Simulation summary

DFT-r2SCAN gives C at the asymmetric 31° grain boundary (-5 -3 4)/(-3 2 1) in θ-CuAl2 (lowest arrangement found, 5.44 solute atoms per nm²) (remark: not checked against measurements; the solute changed the boundary's structure; a lower structure may exist) an average segregation energy per solute atom relative to the most stable site in bulk CuAl2 (negative if bound) of -0.68 eV.